Simulation summary

Calculations on gaseous Li(OH)⁺ (doublet, cation of: hydroxolithium) with ωB97X-D3(BJ) yield an internuclear separation R(Li–O) of 1.900 Å.